Calculated properties

| crystal | space group | system | method | remark | result |
|---|---|---|---|---|---|
| La,Sc-codoped m-ZrO₂ (P21/c), 3.12% La and 3.12% Sc per cation site, compensating V_O on 1.56% of O sites | - | stress-free, Zr₃₀LaScO₆₃ SQS supercell, one configuration | r2SCAN+rVV10 | - | monoclinic angle 98.9 degrees; volume per cation site 35.26 Å³ |
| •Si≡C3 defect near the Al₂O₃/4H-SiC(0001) interface | - | 0.8 Å into the 4H-SiC from interface 1, the Si face, (0001), of 4H-SiC against Al2O3, total charge 0, reaction: Si• + HCl → Si-Cl + H | r2SCAN | one path at one site in one model; not checked against measurements | reaction energy from separated reactants to separated products 0.19 eV |
| the aqueous cleavage of the Si-N bond of Si(NH2)2F-NHSiH3 (a cluster model of silicon nitride) by OH⁻ | - | 6 further explicit waters, etchant at 1 mol/L, associative path | LC-ωPBE-D3(BJ)/SMD//B3LYP-D4 | this method missed its lab check | Gibbs energy of the reactant complex relative to the separated reactants (25 °C) 28.0 kJ/mol; Gibbs energy of the first transition state relative to the separated reactants (Si-O forms and H transfer, 25 °C) 51.3 kJ/mol; Gibbs energy of the first intermediate relative to the separated reactants (adduct, 25 °C) -17.6 kJ/mol; Gibbs energy of the second transition state relative to the separated reactants (H transfer, 25 °C) 13.3 kJ/mol; Gibbs energy of the second intermediate relative to the separated reactants (adduct, 25 °C) 9.9 kJ/mol; Gibbs energy of the product complex relative to the separated reactants (25 °C) -50.3 kJ/mol |
| delta-ZnCl₂ (100) | - | reaction Zn* + 2 Cl* + PEt3(g) → Zn vacancy + ZnCl2(PEt3)(g) at a top Zn atom (originally bonded to 4 Cl), 1.82 nm^2 surface supercell | HSE06-D3(BJ)//r2SCAN+rVV10 | not checked against measurements | overall reaction energy per atom removed 1.34 eV |
| V_O near the a-Y₂O₃/a-SiO₂ interface | - | 3.0 Å from interface 1 in a-SiO₂, coordinated by 2 Si, EF at the a-Y₂O₃ VBM, chemical potential referenced to O₂ molecules | HISS | one site in one model; a nearby site is lower; a lower state of another sort isn't counted; includes a wider rearrangement of the stack; not converged with the cell's size; not checked against measurements | formation energy (charge +2) 0.32 eV |
| 4H-SiC | P6₃mc, #186 | rhodium at the silicon position (RhSi), 4H polytype, charge -1, spin 1, on the hexagonal site of Si, about Cs symmetry, nucleus: C with 4 Si at 1.88 to 1.90 Å, 4.76 Å from the atom with the most spin | PBEsol on HSE06 geometries | the ground state is unsure | isotropic ¹³C hyperfine coupling a 9.68 MHz; axial ¹³C hyperfine coupling b (A∥ = a + 2b) 1.11 MHz; net spin on the atom (in its Voronoi cell) 0.024 electrons |
| bond scission of adsorbed CHCCCHCO that gives CHCCCHC* and O* on iridium (100) | - | - | harmonic transition-state theory on RPBE//rev-vdW-DF2 | - | log10 of the forward rate constant in s⁻¹ (200 °C) -0.3; log10 of the forward rate constant in s⁻¹ (300 °C) 1.9; log10 of the forward rate constant in s⁻¹ (400 °C) 3.4; log10 of the backward rate constant in s⁻¹ (300 °C, per site at unit coverages) 6.9 |
| interstitial H near the interface of SiO2 on relaxed Si0.25Ge0.75(001) | - | 8.7 Å into the Si0.25Ge0.75 from interface 1, bonded to 1 Ge + 1 Si at charge +1, bonded to 1 Si at charge -1 | HSE06 | one site in one model; its depth differs with its charge; this method missed its lab check | effective correlation energy U (charge 0) -0.42 eV |
| the aqueous conversion of [Cd(C2H4NO2)2(H2O)2] (distorted octahedral, singlet, ligand bound by 2 amine N and 2 carboxyl O) to [Cd(C2H4NO2)2(H2O)] (trigonal bipyramidal, singlet, ligand bound by 2 amine N and 2 carboxyl O) | - | balanced by liquid water; ligand, in any protonation state: glycinate | ωB97M-V/SMD//B3LYP-D4 with no outer waters | not checked against measurements | standard Gibbs energy change at 25 °C 3.5 kJ/mol |
| the reaction SiHCl3* → SiHCl2* + Cl* on Si-terminated C54-TiSi2(111) precovered with 5.9 I per nm² | - | 1.36 nm² cell | r2SCAN+rVV10//rev-vdW-DF2 | the same calculation in rev-vdW-DF2 missed its lab check on clean surfaces' barriers; the surface itself rearranges; an adsorbed state may be short-lived; the layer has a lower arrangement that the search missed; only an estimate, as no saddle converged | reverse activation barrier from the separately adsorbed products 1.54 eV |
| interstitial O₂ in amorphous In-Zn-O (In:Zn = 2:1) | - | site bordering a void, where at charge 0 it is a triplet O₂ molecule bonded to Zn (O–Zn 2.45 Å) and to In (O–In 2.59 Å) | r2SCAN | a learned potential made the glass; not checked against measurements, and a related check on crystals missed; one site in one model; includes a lasting rearrangement of the glass; in a larger cell the conduction band may take its electrons | transition level below conduction band (-1/-2) -0.20 eV |
| β-Si₃N₄(0001) (6.0 OH/nm², 6.0 NH/nm²) | - | C atom (in C3H9Si; bonded to 3 H and Si; one of 3 alike) of the adsorbed product of the step O-H* + SiMe3(NMe2) → O-SiMe3* + HNMe2, 0.67 nm⁻² coverage | PBEsol ΔSCF on r2SCAN+rVV10 geometries | not checked against measurements; the surface is metastable, as it has a lower form; the product may have lower forms | core-level C 1s binding-energy shift (relative to C bonded to 3 H and Si in gaseous SiMe3(NMe2)) -0.07 eV |